Simulation summary

r2SCAN gives the (10-10) face of AlCZr2 MAX phase (5.7 Å film) a surface energy γ of 2.17 J m-2.